Computed values

uncovered (0001) face of cobalt, surface Co atom (bonded to 9 Co, and to Si of the adsorbate; level with the adsorbate-free surface's top heavy atom; one of 3 alike) beside reacted SiH2I2 (split into SiH (on Co), H (on Co) and 2 × I (on Co)), at a coverage of 1.19/nm² / RPBE ΔSCF on r²SCAN+rVV10 geometries (remark: its lab check passed, but had no case like this; its calibration, in a metal, may not carry over; other products may be lower; about the mean of a spin-split line) / Co 2p3/2 core-level binding energy relative to E<sub>F</sub> (calibrated against one experimental peak) 778.17 eV